Calculations on the (100) surface of HfO2 (P42/nmc) (7.1 Å film) with r2SCAN (remark: doubtful: the cells may differ in a second way, such as a distortion that only some of them made, so their differences needn't come from the stated change) yield a surface energy of 1.26 J/m2.

Calculations on La substituting for Sc in K₂ScRuO₆ (Fm-3m) (1 in 4) with HSE12s (remark: doubtful: the cells may be in different spin or electronic states, so their differences needn't come from the stated change) yield a density of states within about 0.4 eV of the Fermi level of 0.268 states/eV per atom.